tetragonal Sr$_{4}$Bi$_{2}$S (strontium bismuth sulfide) (space group I4/mmm) was studied in MACE-MPA-0 (machine-learned potential), where its lowest optical phonon frequency at Γ (imaginary shown as negative) equals 28.81 cm^-1.